Simulation summary

crystal; symmetry; system; method; remark; result
scheelite-type zirconium germanate; -; -; r²SCAN; -; "Wulff-shape surface energy Σγ_hkl A_hkl/ΣA_hkl 1.41 J/m2; surface area fraction of the dominant form on the equilibrium crystal shape 37 %; equilibrium crystal shape (ECS) flatness 1.33; particle elongation (Gibbs–Wulff construction) 1; degree of sphericity of the equilibrium crystal habit 0.95; E_f of a 5 nm nanoparticle -2.684 eV per atom"
Zr5Si3C; P63/mcm, hexagonal; -; r²SCAN; -; "Wulff-shape surface energy Σγ_hkl A_hkl/ΣA_hkl 1.95 J/m2; surface area fraction of the dominant form on the equilibrium crystal shape 36 %; equilibrium crystal shape (ECS) flatness 1.02; particle elongation (Gibbs–Wulff construction) 1; degree of sphericity of the equilibrium crystal habit 0.96; E_f of a 5 nm nanoparticle -0.665 eV per atom"
AgMo7Te3Se11; R3, rhombohedral; -; r2SCAN+rVV10; -; "Wulff-shape surface energy Σγ_hkl A_hkl/ΣA_hkl 0.46 J/m2; surface area fraction of the dominant form on the equilibrium crystal shape 57 %; equilibrium crystal shape (ECS) flatness 3.42; particle elongation (Gibbs–Wulff construction) 1; degree of sphericity of the equilibrium crystal habit 0.73; E_f of a 5 nm nanoparticle -0.416 eV per atom"
Ba3TiO5; P4/mmm, tetragonal; -; r²SCAN; -; "Wulff-shape surface energy Σγ_hkl A_hkl/ΣA_hkl 0.61 J/m2; surface area fraction of the dominant form on the equilibrium crystal shape 42 %; equilibrium crystal shape (ECS) flatness 1.44; particle elongation (Gibbs–Wulff construction) 1; degree of sphericity of the equilibrium crystal habit 0.84; E_f of a 5 nm nanoparticle -3.064 eV per atom"
TlTa6W2Si8N20; P-6m2; -; PBEsol; -; "Wulff-shape surface energy Σγ_hkl A_hkl/ΣA_hkl 0.32 J/m2; surface area fraction of the dominant form on the equilibrium crystal shape 92 %; equilibrium crystal shape (ECS) flatness 19.88; particle elongation (Gibbs–Wulff construction) 1; degree of sphericity of the equilibrium crystal habit 0.30"
Nb3Se8Br4; P2/m; -; r2SCAN+rVV10; -; "Wulff-shape surface energy Σγ_hkl A_hkl/ΣA_hkl 0.20 J/m2; surface area fraction of the dominant form on the equilibrium crystal shape 33 %; equilibrium crystal shape (ECS) flatness 1.57; particle elongation (Gibbs–Wulff construction) 1.52; degree of sphericity of the equilibrium crystal habit 0.85; E_f of a 5 nm nanoparticle -0.747 eV per atom"
CsSc2Se4; R-3m, rhombohedral; -; r2SCAN+rVV10; with most of the surface rearranged; "Wulff-shape surface energy Σγ_hkl A_hkl/ΣA_hkl 0.30 J/m2; surface area fraction of the dominant form on the equilibrium crystal shape 36 %; equilibrium crystal shape (ECS) flatness 1; particle elongation (Gibbs–Wulff construction) 1.13; degree of sphericity of the equilibrium crystal habit 0.95; E_f of a 5 nm nanoparticle -1.629 eV per atom"
Ni5Pd4; Immm, orthorhombic; -; r²SCAN; -; "Wulff-shape surface energy Σγ_hkl A_hkl/ΣA_hkl 1.55 J/m2; surface area fraction of the dominant form on the equilibrium crystal shape 51 %; equilibrium crystal shape (ECS) flatness 1.11; particle elongation (Gibbs–Wulff construction) 1.11; degree of sphericity of the equilibrium crystal habit 0.90; E_f of a 5 nm nanoparticle 0.190 eV per atom"
Y17Zr2N21; P4/mmm; -; r²SCAN; -; "Wulff-shape surface energy Σγ_hkl A_hkl/ΣA_hkl 0.59 J/m2; surface area fraction of the dominant form on the equilibrium crystal shape 63 %; equilibrium crystal shape (ECS) flatness 3.5; degree of sphericity of the equilibrium crystal habit 0.67; E_f of a 5 nm nanoparticle -1.736 eV per atom"
CuTaO3; C2/m, monoclinic; -; r²SCAN; -; "Wulff-shape surface energy Σγ_hkl A_hkl/ΣA_hkl 0.77 J/m2; surface area fraction of the dominant form on the equilibrium crystal shape 35 %; equilibrium crystal shape (ECS) flatness 1.01; particle elongation (Gibbs–Wulff construction) 1.12; degree of sphericity of the equilibrium crystal habit 0.91; E_f of a 5 nm nanoparticle -2.188 eV per atom"
GaAlW3O12; P213, cubic; -; r²SCAN; with most of the surface rearranged; "Wulff-shape surface energy Σγ_hkl A_hkl/ΣA_hkl 0.59 J/m2; surface area fraction of the dominant form on the equilibrium crystal shape 71 %; equilibrium crystal shape (ECS) flatness 1; particle elongation (Gibbs–Wulff construction) 1; degree of sphericity of the equilibrium crystal habit 0.94; E_f of a 5 nm nanoparticle -2.313 eV per atom"
Hf2CN; R-3m, rhombohedral; -; r²SCAN; -; "Wulff-shape surface energy Σγ_hkl A_hkl/ΣA_hkl 1.74 J/m2; surface area fraction of the dominant form on the equilibrium crystal shape 99 %; equilibrium crystal shape (ECS) flatness 1; particle elongation (Gibbs–Wulff construction) 1; degree of sphericity of the equilibrium crystal habit 0.81; E_f of a 5 nm nanoparticle -1.365 eV per atom"
Zn5InGaO8; P2/m, monoclinic; -; r²SCAN; -; "Wulff-shape surface energy Σγ_hkl A_hkl/ΣA_hkl 0.69 J/m2; surface area fraction of the dominant form on the equilibrium crystal shape 58 %; equilibrium crystal shape (ECS) flatness 2.5; particle elongation (Gibbs–Wulff construction) 1; degree of sphericity of the equilibrium crystal habit 0.75; E_f of a 5 nm nanoparticle -1.671 eV per atom"
Pt5Hg2Al; P4/mmm, tetragonal; face: (0 0 1); r²SCAN; with most of the surface rearranged; "Wulff-shape surface energy Σγ_hkl A_hkl/ΣA_hkl 1.16 J/m2; surface area fraction of the dominant form on the equilibrium crystal shape 43 %; equilibrium crystal shape (ECS) flatness 1.13; particle elongation (Gibbs–Wulff construction) 1; degree of sphericity of the equilibrium crystal habit 0.94; E_f of a 5 nm nanoparticle -0.184 eV per atom"
Y23Ir20; P-3m1, trigonal; -; LDA; -; "Wulff-shape surface energy Σγ_hkl A_hkl/ΣA_hkl 1.24 J/m2; surface area fraction of the dominant form on the equilibrium crystal shape 48 %; equilibrium crystal shape (ECS) flatness 1.76; particle elongation (Gibbs–Wulff construction) 1; degree of sphericity of the equilibrium crystal habit 0.84; E_f of a 5 nm nanoparticle -0.551 eV per atom"
tantalum disulfide; Pmma, orthorhombic; -; r2SCAN+rVV10; -; "Wulff-shape surface energy Σγ_hkl A_hkl/ΣA_hkl 0.37 J/m2; equilibrium crystal shape (ECS) flatness 1.93; particle elongation (Gibbs–Wulff construction) 1.95; E_f of a 5 nm nanoparticle -1.082 eV per atom"
PbBe4Hf4Te4; C2/m, monoclinic; -; r2SCAN+rVV10; -; "Wulff-shape surface energy Σγ_hkl A_hkl/ΣA_hkl 0.51 J/m2; surface area fraction of the dominant form on the equilibrium crystal shape 67 %; equilibrium crystal shape (ECS) flatness 4.5; particle elongation (Gibbs–Wulff construction) 1.05; degree of sphericity of the equilibrium crystal habit 0.65; E_f of a 5 nm nanoparticle -0.387 eV per atom"
Na2HfP2; P-3m1, trigonal; -; r²SCAN; -; "Wulff-shape surface energy Σγ_hkl A_hkl/ΣA_hkl 0.26 J/m2; surface area fraction of the dominant form on the equilibrium crystal shape 57 %; equilibrium crystal shape (ECS) flatness 2.8; particle elongation (Gibbs–Wulff construction) 1; degree of sphericity of the equilibrium crystal habit 0.75; E_f of a 5 nm nanoparticle -0.723 eV per atom"
Li2ZnSiSe4; I-42m, tetragonal; face: (0 0 1); r2SCAN+rVV10; with most of the surface rearranged; "Wulff-shape surface energy Σγ_hkl A_hkl/ΣA_hkl 0.58 J/m2; surface area fraction of the dominant form on the equilibrium crystal shape 38 %; equilibrium crystal shape (ECS) flatness 1; particle elongation (Gibbs–Wulff construction) 1.03; degree of sphericity of the equilibrium crystal habit 0.97; E_f of a 5 nm nanoparticle -0.852 eV per atom"
Hf2Si2SbSe; P4/nmm, tetragonal; -; r²SCAN; -; "Wulff-shape surface energy Σγ_hkl A_hkl/ΣA_hkl 0.57 J/m2; surface area fraction of the dominant form on the equilibrium crystal shape 70 %; equilibrium crystal shape (ECS) flatness 4.69; particle elongation (Gibbs–Wulff construction) 1; degree of sphericity of the equilibrium crystal habit 0.64; E_f of a 5 nm nanoparticle -0.679 eV per atom"
TiV2W; Fm-3m; face: (1 0 0); r²SCAN; -; "Wulff-shape surface energy Σγ_hkl A_hkl/ΣA_hkl 2.56 J/m2; equilibrium crystal shape (ECS) flatness 1; particle elongation (Gibbs–Wulff construction) 1; degree of sphericity of the equilibrium crystal habit 0.98; E_f of a 5 nm nanoparticle 0.270 eV per atom; {100} Wulff area fraction 5 %"
Ca3InTe4; P4/nmm; -; r²SCAN; -; "Wulff-shape surface energy Σγ_hkl A_hkl/ΣA_hkl 0.24 J/m2; surface area fraction of the dominant form on the equilibrium crystal shape 51 %; equilibrium crystal shape (ECS) flatness 2.24; particle elongation (Gibbs–Wulff construction) 1; degree of sphericity of the equilibrium crystal habit 0.76; E_f of a 5 nm nanoparticle -1.448 eV per atom"
Zr2Si2AsSe; P4/nmm, tetragonal; -; r²SCAN; -; "Wulff-shape surface energy Σγ_hkl A_hkl/ΣA_hkl 0.44 J/m2; surface area fraction of the dominant form on the equilibrium crystal shape 78 %; equilibrium crystal shape (ECS) flatness 7.08; particle elongation (Gibbs–Wulff construction) 1; degree of sphericity of the equilibrium crystal habit 0.53; E_f of a 5 nm nanoparticle -0.906 eV per atom"
Li2Si7As6; C2/m, monoclinic; -; r2SCAN+rVV10; -; "Wulff-shape surface energy Σγ_hkl A_hkl/ΣA_hkl 0.45 J/m2; surface area fraction of the dominant form on the equilibrium crystal shape 50 %; equilibrium crystal shape (ECS) flatness 1.65; particle elongation (Gibbs–Wulff construction) 2.09; degree of sphericity of the equilibrium crystal habit 0.73; E_f of a 5 nm nanoparticle -0.115 eV per atom"
KNa2PO4; I-42m, tetragonal; -; r²SCAN; -; "Wulff-shape surface energy Σγ_hkl A_hkl/ΣA_hkl 0.49 J/m2; surface area fraction of the dominant form on the equilibrium crystal shape 98 %; equilibrium crystal shape (ECS) flatness 1.11; particle elongation (Gibbs–Wulff construction) 1; degree of sphericity of the equilibrium crystal habit 0.85; E_f of a 5 nm nanoparticle -2.321 eV per atom"
CuCo2O4H; R-3m, rhombohedral; -; r2SCAN+U; -; "Wulff-shape surface energy Σγ_hkl A_hkl/ΣA_hkl 1.04 J/m2; surface area fraction of the dominant form on the equilibrium crystal shape 47 %; equilibrium crystal shape (ECS) flatness 1.96; particle elongation (Gibbs–Wulff construction) 1; degree of sphericity of the equilibrium crystal habit 0.80; E_f of a 5 nm nanoparticle -1.039 eV per atom"
Li21Pd16H21; Pmmm, orthorhombic; -; r²SCAN; -; "Wulff-shape surface energy Σγ_hkl A_hkl/ΣA_hkl 0.28 J/m2; surface area fraction of the dominant form on the equilibrium crystal shape 72 %; equilibrium crystal shape (ECS) flatness 5.11; particle elongation (Gibbs–Wulff construction) 1.06; degree of sphericity of the equilibrium crystal habit 0.58; E_f of a 5 nm nanoparticle -0.358 eV per atom"
potassium cuprate(III); Cmcm, orthorhombic; -; r2SCAN+U; -; "Wulff-shape surface energy Σγ_hkl A_hkl/ΣA_hkl 0.37 J/m2; surface area fraction of the dominant form on the equilibrium crystal shape 68 %; equilibrium crystal shape (ECS) flatness 1.71; particle elongation (Gibbs–Wulff construction) 3.57; degree of sphericity of the equilibrium crystal habit 0.69; E_f of a 5 nm nanoparticle -1.074 eV per atom"
CsTi15AlSn4Bi4; P-6m2, hexagonal; -; r2SCAN+rVV10; -; "Wulff-shape surface energy Σγ_hkl A_hkl/ΣA_hkl 0.58 J/m2; surface area fraction of the dominant form on the equilibrium crystal shape 71 %; equilibrium crystal shape (ECS) flatness 4.42; particle elongation (Gibbs–Wulff construction) 1"
Cu2SiO3; P63/m, hexagonal; -; r²SCAN; -; "Wulff-shape surface energy Σγ_hkl A_hkl/ΣA_hkl 0.27 J/m2; equilibrium crystal shape (ECS) flatness 1; particle elongation (Gibbs–Wulff construction) 3.16; degree of sphericity of the equilibrium crystal habit 0.76; E_f of a 5 nm nanoparticle -1.570 eV per atom"
Na3Nb4O8; P-6m2, hexagonal; -; r²SCAN; -; "Wulff-shape surface energy Σγ_hkl A_hkl/ΣA_hkl 0.58 J/m2; surface area fraction of the dominant form on the equilibrium crystal shape 73 %; equilibrium crystal shape (ECS) flatness 4.78; particle elongation (Gibbs–Wulff construction) 1; degree of sphericity of the equilibrium crystal habit 0.62; E_f of a 5 nm nanoparticle -2.405 eV per atom"
NaScZr2B5; P-3m1; -; r²SCAN; -; "Wulff-shape surface energy Σγ_hkl A_hkl/ΣA_hkl 0.89 J/m2; surface area fraction of the dominant form on the equilibrium crystal shape 74 %; particle elongation (Gibbs–Wulff construction) 1"